{"formula": "CaRh2B2", "sg": "Fddd", "xc": "HSE06", "D(E) averaged from about 0.2 eV below to about 0.2 eV above EF [states/eV per atom]": 0.120}
{"formula": "NbZnIn2", "sg": "No. 123", "xc": "r2SCAN+SOC", "mean atomic volume [Å³/atom]": 19}